Simulation summary

Compound & System & Functional & Bader charge on Cd for defect charge state q = -1 [e] \\
\hline
wurtzite InN & Cd$_{In}$ center & DFT (r2SCAN) & 0.99 \\